4H-silicon carbide, barium substitutional on carbon, 2b site, CN = 4 (Si), d_avg = 1.88 Å by G0W0@r2SCAN + r2SCAN relaxation energies (remark: an unsure finite-size correction; a charge may not be stable; the host's gap may be too narrow; not converged with the cell's size; not checked against measurements) → transition level above valence band (+5/+4) 0.41 eV, transition level above valence band (+4/+3) 0.65 eV
silicon, gold–fluorine complex (Au_Si–F_i), M_tot = 1 μ_B at q = +1, M_tot = 2 μ_B at q = 0 by HISS (remark: it has rearranged away from the named sites; the spin is unsure; this method missed its lab check) → transition level above valence band (+1/0) 0.49 eV, transition level below conduction band (+1/0) 0.93 eV
tetragonal rutile tin dioxide, nickel substitutional on tin by HSE06 (remark: less sure for a partly filled d or f shell; a charge may not be stable; the carriers may be the host's own; the host's gap may be too narrow; this method missed its lab check) → transition level above valence band (+2/+1) 0.30 eV, transition level below conduction band (+2/+1) 2.56 eV, transition level above valence band (+1/0) 0.38 eV, transition level below conduction band (+1/0) 2.48 eV
m-hafnium oxide, fluorine–vacancy complex (F_O–V_O), energetically preferred configuration in each charge state by DD-r2SCAN (remark: the pair may not be bound; its two charges lie on unlike sites or axes; not checked against measurements) → transition level above valence band (+2/+1) 4.30 eV, pressure coefficient of the transition level's height above the valence band (+2/+1) 3 meV/GPa, pressure coefficient of the transition level's depth below the conduction band (+2/+1) 5 meV/GPa
Bi adsorbed on free-standing single-layer 2H-MoSe2 by HSE06 (remark: such values missed their lab check) → transition level above valence band (+1/0) 0.47 eV, transition level below conduction band (+1/0) 1.51 eV, transition level relative to the vacuum level (+1/0) -5.26 eV
diamond (carbon), substitutional hafnium dopant, M_tot = 0 μ_B at q = 0, M_tot = 1 μ_B at q = -1 by DD-r2SCAN → transition level above valence band (0/-1) 5.16 eV, transition level below conduction band (0/-1) 0.43 eV
Cu2O (space group Pn-3m), interstitial H by G0W0@r2SCAN + r2SCAN relaxation energies (remark: spin-orbit coupling matters here, and is left out; the carriers probably lie mostly on the host's atoms; not converged with the cell's size; not checked against measurements) → transition level above valence band (+1/0) 0.37 eV
α-quartz SiO2 (space group P3221), Mg on Si's site, net spin 1 μB at charge -1 and 0 μB at charge -2 by DD-r2SCAN → transition level above valence band (-1/-2) 4.88 eV, transition level below conduction band (-1/-2) 5.70 eV